TiAs$_{2}$O$_{6}$F$_{2}$ (P$\bar{3}$, no. 147)
functional: r2SCAN+D3(BJ)
wavenumber of the lowest-lying optical phonon at the Brillouin zone centre (negative if imaginary): 97.32 cm⁻¹

Be$_{5}$STe$_{4}$ (R3m, no. 160)
functional: DFT-PBEsol
wavenumber of the lowest-lying optical phonon at the Brillouin zone centre (negative if imaginary): 48.10 cm⁻¹

BaMgZnGa2 (I-4m2), +2% uniaxial strain along [110]
functional: MACE-MPA-0 (machine-learned potential)
wavenumber of the lowest-lying optical phonon at the Brillouin zone centre (negative if imaginary): 65.59 cm⁻¹

Zr$_{3}$C$_{2}$ (P$\bar{3}$m1, no. 164), (11$\bar{2}$0) in-plane biaxial strain of +0.75%
functional: DFT-HSE06
wavenumber of the lowest-lying optical phonon at the Brillouin zone centre (negative if imaginary): 119.1 cm⁻¹

HfCoCuSi$_{2}$ (I$\bar{4}$m2, no. 119)
functional: MACE-MPA-0 (machine-learned potential)
wavenumber of the lowest-lying optical phonon at the Brillouin zone centre (negative if imaginary): 101.3 cm⁻¹

Ru (Pm-3n)
functional: DFT-HSE06
wavenumber of the lowest-lying optical phonon at the Brillouin zone centre (negative if imaginary): 59.56 cm⁻¹

BaMgAl (I4/mmm, no. 139), +1% uniaxial deformation along [110]
functional: DFT-r2SCAN
wavenumber of the lowest-lying optical phonon at the Brillouin zone centre (negative if imaginary): 68.32 cm⁻¹

BaPtNiAs$_{2}$ (I$\bar{4}$m2, no. 119)
functional: DFT-HSE06
wavenumber of the lowest-lying optical phonon at the Brillouin zone centre (negative if imaginary): -77.09 cm⁻¹